Task: estimate the PBEsol result for Zr6Pd7Al16 (Fm-3m).
Answer: shear modulus 85 GPa and Young's modulus 211 GPa